Simulation summary

bare monoclinic ZrO2(-111), Ti atom (in C9H21O3Ti; bonded to 3 O, and to 2 O of the surface) of reacted Ti(OiPr)4 (split into C9H21O3Ti (on O and Zr) and C3H7O (on Zr)), coverage 0.56 per nm²
functional: r2SCAN ΔSCF on r2SCAN+rVV10 geometries
remark: not checked against measurements; other products may be lower; less sure for a transition metal in a compound
initial-state part of the Ti 2p3/2 shift (relative to Ti bonded to 4 O in gaseous Ti(OiPr)4): 1.62 eV

AlN (P63mc) with S on 1.39% of the N sites (6.7×10²⁰ cm⁻³), periodic array of neutral dopants, at the undoped r2SCAN lattice, site symmetry m, no spin-orbit coupling
functional: LAK on r2SCAN geometries
remark: not checked against measurements; one dopant per cell can't show mixed charge states
number of free carriers per dopant atom in the host bands: 0.00

2H-MoTe2 [P63/mmc], interstitial O
functional: r2SCAN+rVV10
oxygen Bader net charge at a total defect charge of 0: -1.17 e
oxygen Bader net charge at a total defect charge of -1: -1.17 e

a-InZnO (In:Zn = 1:1), O atom (bonded to 3 In and 1 Zn; 2.92 Å from the defect) at an O vacancy holding one H (charge +1; as H on metal; the missing O was bonded to 2 In and 2 Zn; nearest metals Zn at 1.9 Å, In at 2.1 Å, Zn at 2.6 Å, In at 3.0 Å and In at 3.6 Å)
functional: r²SCAN
remark: such values missed their lab check; a learned potential made the glass
¹⁷O QCC (C_Q): -3.46 MHz
asymmetry parameter η of the electric field gradient tensor: 0.48